Simulation summary

* Ir2Au2Ga3Al3 (#6), uniaxial strain ∥ [001]: +1.6%, transverse dimensions constant: LDA density of electronic states g(E) within roughly 0.2 eV on either side of the Fermi level 0.221 states/eV per atom, strain energy per atom 2.863 meV/atom, longitudinal stress in uniaxial tension (+) or compression (−) 3.618 GPa
* HfNbCN (R3m): PBEsol density of electronic states g(E) within roughly 0.2 eV on either side of the Fermi level 0.325 states/eV per atom, average v_F 6.804 10⁵ m/s
* Ni2AgCu3 (#6): LAK density of electronic states g(E) within roughly 0.2 eV on either side of the Fermi level 0.583 states/eV per atom
* FeB-type TiSi (Pnma), +1% uniaxial strain along [010]: r²SCAN density of electronic states g(E) within roughly 0.2 eV on either side of the Fermi level 0.272 states/eV per atom, strain energy per atom 0.988 meV/atom, longitudinal stress in uniaxial tension (+) or compression (−) 2.281 GPa
* WVN2 (#123), at p = 2.5 GPa: r²SCAN density of electronic states g(E) within roughly 0.2 eV on either side of the Fermi level 0.694 states/eV per atom
* TiNbGe2 (#65), -1.5% biaxial strain in (001), no Poisson relaxation: PBEsol density of electronic states g(E) within roughly 0.2 eV on either side of the Fermi level 0.511 states/eV per atom, average v_F 4.318 10⁵ m/s, strain energy per atom 6.972 meV/atom, average in-plane stress (σ_xx + σ_yy)/2 (tensile > 0) -4.838 GPa
* Ge9C (#8): PBE density of electronic states g(E) within roughly 0.2 eV on either side of the Fermi level 0.070 states/eV per atom
* MgZrInC (#187): PBEsol density of electronic states g(E) within roughly 0.2 eV on either side of the Fermi level 0.327 states/eV per atom
* Ge, nanosheet: r²SCAN density of electronic states g(E) within roughly 0.2 eV on either side of the Fermi level 0.100 states/eV per atom
* PdNi (#164), biaxially strained by -3% in the (0001) plane: revPBE density of electronic states g(E) within roughly 0.2 eV on either side of the Fermi level 1.761 states/eV per atom, average v_F 2.413 10⁵ m/s, electron spin polarization in an energy window around E_F -70.34 %, maximum site-projected spin moment 0.830 Bohr magnetons
* MgSnS2 (#123): PBEsol density of electronic states g(E) within roughly 0.2 eV on either side of the Fermi level 0.059 states/eV per atom
* VPtNi (Imm2), -2% uniaxial strain along [100]: LDA density of electronic states g(E) within roughly 0.2 eV on either side of the Fermi level 0.742 states/eV per atom, average v_F 3.937 10⁵ m/s
* CdPbS2 (#123), at p = 4 GPa: PBEsol density of electronic states g(E) within roughly 0.2 eV on either side of the Fermi level 0.139 states/eV per atom
* δ-WN (P-6m2): r²SCAN density of electronic states g(E) within roughly 0.2 eV on either side of the Fermi level 0.500 states/eV per atom, average v_F 7.247 10⁵ m/s
* Hf3ZrCN3 (#160), -1% [0001] uniaxial strain: PBE density of electronic states g(E) within roughly 0.2 eV on either side of the Fermi level 0.290 states/eV per atom, strain energy per atom 1.462 meV/atom, longitudinal stress in uniaxial tension (+) or compression (−) -3.680 GPa
* AgCuAl (#12), biaxially strained by +1.5% in the (001) plane: r²SCAN+rVV10 density of electronic states g(E) within roughly 0.2 eV on either side of the Fermi level 0.228 states/eV per atom
* Ru3Co2Cu (#6), -3% [010] uniaxial strain: PBE density of electronic states g(E) within roughly 0.2 eV on either side of the Fermi level 1.277 states/eV per atom, electron spin polarization in an energy window around E_F -21.32 %, maximum site-projected spin moment 1.361 Bohr magnetons, strain energy per atom 10.79 meV/atom, longitudinal stress in uniaxial tension (+) or compression (−) -9.670 GPa
* ZrBr (#166), biaxially strained by +1.6% in the (0001) plane: PBE+D3(BJ) (remark: doubtful) density of electronic states g(E) within roughly 0.2 eV on either side of the Fermi level 0.178 states/eV per atom
* cubic perovskite CaMoO3 (Pm-3m), at 2 GPa: r²SCAN (remark: doubtful) density of electronic states g(E) within roughly 0.2 eV on either side of the Fermi level 0.341 states/eV per atom
* L12 ScIr3: vdW-DF-C09 density of electronic states g(E) within roughly 0.2 eV on either side of the Fermi level 0.994 states/eV per atom, average v_F 4.248 10⁵ m/s
* AgCuCoSn (#216): PBE density of electronic states g(E) within roughly 0.2 eV on either side of the Fermi level 0.674 states/eV per atom, average v_F 4.564 10⁵ m/s, electron spin polarization in an energy window around E_F -34.30 %, maximum site-projected spin moment 0.677 Bohr magnetons
* VZrC2 (P4/mmm): r²SCAN density of electronic states g(E) within roughly 0.2 eV on either side of the Fermi level 0.473 states/eV per atom, average v_F 4.152 10⁵ m/s
* Ni2PtPd (#12), biaxially strained by -2% in the (001) plane: PBEsol density of electronic states g(E) within roughly 0.2 eV on either side of the Fermi level 1.472 states/eV per atom, average v_F 2.627 10⁵ m/s, electron spin polarization in an energy window around E_F -65.18 %, maximum site-projected spin moment 0.766 Bohr magnetons, strain energy per atom 11.42 meV/atom, average in-plane stress (σ_xx + σ_yy)/2 (tensile > 0) -7.244 GPa
* LuYTi2O6 (#123): PBEsol density of electronic states g(E) within roughly 0.2 eV on either side of the Fermi level 0.381 states/eV per atom